Computed values

Task: estimate the transition-state theory on HSE06-D3(BJ)//r2SCAN+rVV10 result for MoO2Br2 adsorbed on a-HfO2 with a surface OH coverage of 6.7 per nm² (cell footprint 1.19 nm²) (remark: not checked against measurements; one patch of a glass that a learned potential made).
Answer: k_B T² d ln k_des/dT for molecular desorption at 250 °C 1.94 eV, log10 of the molecular desorption rate constant in s⁻¹ at 150 °C -4.8, log10 of the molecular desorption rate constant in s⁻¹ at 250 °C -0.3, log10 of the molecular desorption rate constant in s⁻¹ at 350 °C 2.7 and log10 of the molecular desorption rate constant in s⁻¹ at 450 °C 4.8

Task: estimate the transition-state theory on optB88-vdW//r2SCAN+rVV10 result for (ethylcyclopentadienyl)(pyrrolyl)ruthenium adsorbed on a full inhibitor layer of acetylacetone (enol) (bound by Hacac → C5H7O2* + ½ H2; 2.5 per nm²) on bare Ru(0001) (1.57 nm² cell) (remark: not checked against measurements; with estimated vibrations).
Answer: k_B T² d ln k_des/dT for molecular desorption at 250 °C 1.01 eV, log10 of the molecular desorption rate constant in s⁻¹ at 150 °C 6.0, log10 of the molecular desorption rate constant in s⁻¹ at 250 °C 8.3 and log10 of the molecular desorption rate constant in s⁻¹ at 350 °C 9.8

Q: What does transition-state theory on rev-vdW-DF2//r2SCAN+rVV10 give for HfCl4 adsorbed on AlN(0001) with every outermost Al atom capped, 75% by NH2 and 25% by NH3 (cell footprint 1.00 nm²) (remark: not checked against measurements; the polar slab has an unscreened field)?
A: The k_B T² d ln k_des/dT for molecular desorption at 250 °C is 1.20 eV, the log10 of the molecular desorption rate constant in s⁻¹ at 150 °C is 4.5, the log10 of the molecular desorption rate constant in s⁻¹ at 250 °C is 7.3, the log10 of the molecular desorption rate constant in s⁻¹ at 350 °C is 9.1 and the log10 of the molecular desorption rate constant in s⁻¹ at 450 °C is 10.4.

Task: estimate the transition-state theory on r2SCAN+rVV10 result for bis(ethylcyclopentadienyl)ruthenium adsorbed on a full inhibitor layer of butylphosphonic acid (bound by BuPO3H2 + OH* → PC4H10O3* + H2O; 4.7 per nm²) on a-Ta2O5 with a surface OH coverage of 4.7 per nm² (cell footprint 1.27 nm²) (remark: not checked against measurements; one patch of a glass that a learned potential made; the slab has a lower form; with estimated vibrations).
Answer: k_B T² d ln k_des/dT for molecular desorption at 250 °C 0.61 eV, log10 of the pre-exponential for desorption of the adsorbed molecule without reaction, in s⁻¹, at 250 °C 18.2, log10 of the molecular desorption rate constant in s⁻¹ at 150 °C 10.9 and log10 of the molecular desorption rate constant in s⁻¹ at 250 °C 12.3

Task: estimate the transition-state theory on HSE06-D3(BJ)//r2SCAN+rVV10 result for (tert-butyl)(dimethylamino)dimethylsilane adsorbed on a-Si3N4 surface bearing 4.3 NH2 groups and 4.3 NH groups per nm² (cell footprint 1.16 nm²) (remark: not checked against measurements; one patch of a glass that a learned potential made; the slab has a lower form).
Answer: k_B T² d ln k_des/dT for molecular desorption at 250 °C 0.66 eV, log10 of the molecular desorption rate constant in s⁻¹ at 150 °C 10.6, log10 of the molecular desorption rate constant in s⁻¹ at 250 °C 12.1 and log10 of the molecular desorption rate constant in s⁻¹ at 350 °C 13.1

Task: estimate the transition-state theory on HSE06-D3(BJ)//r2SCAN+rVV10 result for MoO2Cl2 adsorbed on a full inhibitor layer of (3-aminopropyl)triethoxysilane (bound by APTES + H* → SiC7H18NO2* + C2H6O; 1.4 per nm²), less one molecule per cell, on a-SiO2 with a surface OH coverage of 4.1 per nm² (cell footprint 1.45 nm²) (remark: not checked against measurements; one patch of a glass that a learned potential made; the slab has a lower form; with estimated vibrations).
Answer: k_B T² d ln k_des/dT for molecular desorption at 400 °C 1.17 eV, log10 of the molecular desorption rate constant in s⁻¹ at 250 °C 6.7, log10 of the molecular desorption rate constant in s⁻¹ at 400 °C 9.2 and log10 of the molecular desorption rate constant in s⁻¹ at 550 °C 10.8

Task: estimate the transition-state theory on r2SCAN+rVV10 result for (1-ethyl-1,4-cyclohexadiene)(ethylbenzene)ruthenium adsorbed on a full inhibitor layer of aniline (bound by aniline → C6H6N* + ½ H2; 4.5 per nm²), less one molecule per cell, on bare TiN(100) (1.78 nm² cell) (remark: not checked against measurements; its electronic state is in doubt; with estimated vibrations).
Answer: k_B T² d ln k_des/dT for molecular desorption at 250 °C 0.75 eV, log10 of the pre-exponential for desorption of the adsorbed molecule without reaction, in s⁻¹, at 250 °C 19.1, log10 of the molecular desorption rate constant in s⁻¹ at 150 °C 10.2, log10 of the molecular desorption rate constant in s⁻¹ at 250 °C 11.9 and log10 of the molecular desorption rate constant in s⁻¹ at 350 °C 13.0

Q: What does transition-state theory on r2SCAN+rVV10 give for trimethoxy(propyl)silane adsorbed on W native oxide, modeled as a-WO3 with 4.1 OH/nm² (cell footprint 1.46 nm²) (remark: not checked against measurements; one patch of a glass that a learned potential made)?
A: The k_B T² d ln k_des/dT for molecular desorption at 250 °C is 1.15 eV, the log10 of the pre-exponential for desorption of the adsorbed molecule without reaction, in s⁻¹, at 250 °C is 19.9, the log10 of the molecular desorption rate constant in s⁻¹ at 150 °C is 6.2, the log10 of the molecular desorption rate constant in s⁻¹ at 250 °C is 8.8, the log10 of the molecular desorption rate constant in s⁻¹ at 350 °C is 10.6 and the log10 of the molecular desorption rate constant in s⁻¹ at 450 °C is 11.8.

Task: estimate the transition-state theory on r2SCAN+rVV10 result for bis(ethylcyclopentadienyl)ruthenium adsorbed on a full inhibitor layer of 3-hexyne (bound by hexyne → C6H9* + ½ H2; 3.3 per nm²), less one molecule per cell, on clean (110) facet of Mo (cell footprint 1.54 nm²) (remark: not checked against measurements; with estimated vibrations).
Answer: k_B T² d ln k_des/dT for molecular desorption at 250 °C 0.61 eV, log10 of the pre-exponential for desorption of the adsorbed molecule without reaction, in s⁻¹, at 250 °C 18.2, log10 of the molecular desorption rate constant in s⁻¹ at 150 °C 11.0 and log10 of the molecular desorption rate constant in s⁻¹ at 250 °C 12.4

Q: What does transition-state theory on r2SCAN+rVV10 give for MoO2Cl2 adsorbed on a full inhibitor layer of acetylacetone (enol) (bound by Hacac + OH* → C5H7O2* + H2O; 3.0 per nm²) on hydroxylated m-ZrO2(-111) with 4.5 × 10¹⁴ bridging OH/cm² (cell footprint 1.33 nm²) (remark: not checked against measurements; with estimated vibrations)?
A: The k_B T² d ln k_des/dT for molecular desorption at 400 °C is 0.86 eV, the log10 of the pre-exponential for desorption of the adsorbed molecule without reaction, in s⁻¹, at 400 °C is 18.6, the log10 of the molecular desorption rate constant in s⁻¹ at 250 °C is 10.3 and the log10 of the molecular desorption rate constant in s⁻¹ at 400 °C is 12.2.

Task: estimate the transition-state theory on r2SCAN+rVV10 result for butanethiol adsorbed on bare (010) surface plane of NiSi (Pnma indexing, shortest cell edge along b) (cell footprint 1.13 nm²) (remark: not checked against measurements; the slab has a lower form).
Answer: k_B T² d ln k_des/dT for molecular desorption at 250 °C 1.27 eV, log10 of the pre-exponential for desorption of the adsorbed molecule without reaction, in s⁻¹, at 250 °C 17.5, log10 of the molecular desorption rate constant in s⁻¹ at 150 °C 2.4, log10 of the molecular desorption rate constant in s⁻¹ at 250 °C 5.3, log10 of the molecular desorption rate constant in s⁻¹ at 350 °C 7.3 and log10 of the molecular desorption rate constant in s⁻¹ at 450 °C 8.6

Q: What does transition-state theory on HSE06-D3(BJ)//r2SCAN+rVV10 give for MoO2Cl2 adsorbed on a full inhibitor layer of (dimethylamino)trimethylsilane (bound by SiMe3(NMe2) + H* → SiC3H9* + C2H7N; 3.4 per nm²), less one molecule per cell, on a-InGaZnO4 with a surface OH coverage of 6.9 per nm² (cell footprint 1.16 nm²) (remark: not checked against measurements; one patch of a glass that a learned potential made; the slab has a lower form; with estimated vibrations)?
A: The k_B T² d ln k_des/dT for molecular desorption at 400 °C is 1.41 eV, the log10 of the molecular desorption rate constant in s⁻¹ at 250 °C is 3.3, the log10 of the molecular desorption rate constant in s⁻¹ at 400 °C is 6.4 and the log10 of the molecular desorption rate constant in s⁻¹ at 550 °C is 8.3.

Q: What does transition-state theory on optB88-vdW//r2SCAN+rVV10 give for bis(cyclopentadienyl)cobalt adsorbed on a full inhibitor layer of acetylacetone (enol) (bound by Hacac → C5H7O2* + ½ H2; 2.7 per nm²) on clean (0001) facet of Co (cell footprint 1.47 nm²) (remark: not checked against measurements; with estimated vibrations)?
A: The k_B T² d ln k_des/dT for molecular desorption at 250 °C is 0.65 eV, the log10 of the molecular desorption rate constant in s⁻¹ at 150 °C is 8.7, the log10 of the molecular desorption rate constant in s⁻¹ at 250 °C is 10.2 and the log10 of the molecular desorption rate constant in s⁻¹ at 350 °C is 11.2.

Task: estimate the transition-state theory on HSE06-D3(BJ)//r2SCAN+rVV10 result for MoCl5 adsorbed on a full inhibitor layer of acetic acid (bound by AcOH + OH* → C2H3O2* + H2O; 4.1 per nm²) on amorphous TiO2 with 4.1 OH per nm² (1.46 nm² cell) (remark: not checked against measurements; one patch of a glass that a learned potential made; with estimated vibrations).
Answer: k_B T² d ln k_des/dT for molecular desorption at 400 °C 1.01 eV, log10 of the molecular desorption rate constant in s⁻¹ at 250 °C 8.6, log10 of the molecular desorption rate constant in s⁻¹ at 400 °C 10.8 and log10 of the molecular desorption rate constant in s⁻¹ at 550 °C 12.1

Q: What does transition-state theory on r2SCAN+rVV10 give for methoxo(methyl)bis(methylcyclopentadienyl)hafnium adsorbed on a full inhibitor layer of aniline (bound by aniline → C6H6N* + ½ H2; 2.0 per nm²) on clean (110) facet of W (cell footprint 1.48 nm²) (remark: not checked against measurements; with estimated vibrations)?
A: The k_B T² d ln k_des/dT for molecular desorption at 250 °C is 1.01 eV, the log10 of the pre-exponential for desorption of the adsorbed molecule without reaction, in s⁻¹, at 250 °C is 18.8, the log10 of the molecular desorption rate constant in s⁻¹ at 150 °C is 6.7, the log10 of the molecular desorption rate constant in s⁻¹ at 250 °C is 9.0 and the log10 of the molecular desorption rate constant in s⁻¹ at 350 °C is 10.5.

Task: estimate the transition-state theory on rev-vdW-DF2//r2SCAN+rVV10 result for tetrakis(ethylmethylamido)hafnium adsorbed on clean (111) facet of Cu (cell footprint 1.48 nm²) (remark: this method missed its lab check on desorption).
Answer: k_B T² d ln k_des/dT for molecular desorption at 250 °C 1.24 eV, log10 of the molecular desorption rate constant in s⁻¹ at 150 °C 6.9, log10 of the molecular desorption rate constant in s⁻¹ at 250 °C 9.7, log10 of the molecular desorption rate constant in s⁻¹ at 350 °C 11.6 and log10 of the molecular desorption rate constant in s⁻¹ at 450 °C 13.0

Task: estimate the transition-state theory on rev-vdW-DF2//r2SCAN+rVV10 result for aniline adsorbed on Si(110) covered by a monolayer of hydrogen (one atom bound to each uppermost Si) (cell footprint 1.25 nm²) (remark: not checked against measurements).
Answer: k_B T² d ln k_des/dT for molecular desorption at 250 °C 0.37 eV, log10 of the molecular desorption rate constant in s⁻¹ at 150 °C 12.1 and log10 of the molecular desorption rate constant in s⁻¹ at 250 °C 13.0

Q: What does transition-state theory on optB88-vdW//r2SCAN+rVV10 give for bis(ethylcyclopentadienyl)ruthenium adsorbed on a full inhibitor layer of butylphosphonic acid (bound by BuPO3H2 + OH* → PC4H10O3* + H2O; 5.4 per nm²), less one molecule per cell, on a-Al2O3 with a surface OH coverage of 7.2 per nm² (cell footprint 1.11 nm²) (remark: not checked against measurements; one patch of a glass that a learned potential made; the reference layer relaxed to a lower form; the slab has a lower form; with estimated vibrations)?
A: The k_B T² d ln k_des/dT for molecular desorption at 250 °C is 1.02 eV, the log10 of the molecular desorption rate constant in s⁻¹ at 150 °C is 6.1, the log10 of the molecular desorption rate constant in s⁻¹ at 250 °C is 8.4 and the log10 of the molecular desorption rate constant in s⁻¹ at 350 °C is 10.0.

Task: estimate the transition-state theory on optB88-vdW//r2SCAN+rVV10 result for tetrakis(ethylmethylamido)hafnium adsorbed on amorphous MoO3 with 4.1 OH/nm² (model of the native oxide on Mo) (cell footprint 1.46 nm²) (remark: not checked against measurements; an electron probably moves on adsorption; one patch of a glass that a learned potential made).
Answer: k_B T² d ln k_des/dT for molecular desorption at 250 °C 2.22 eV, log10 of the molecular desorption rate constant in s⁻¹ at 150 °C -7.7, log10 of the molecular desorption rate constant in s⁻¹ at 250 °C -2.6, log10 of the molecular desorption rate constant in s⁻¹ at 350 °C 0.9 and log10 of the molecular desorption rate constant in s⁻¹ at 450 °C 3.3